DFT results

Calculations on a C_O-N_O pair in α-aluminium oxide (charge 0, spin 1/2, about C1 symmetry, nucleus: Al with 5 O at 1.84 to 2.01 Å and 1 N at 1.92 Å, 2.81 Å from the atom with the most spin) with r2SCAN on HSE06 geometries (remark: the sign means little, as η is near 1) yield a ²⁷Al CQ of 4.37 MHz.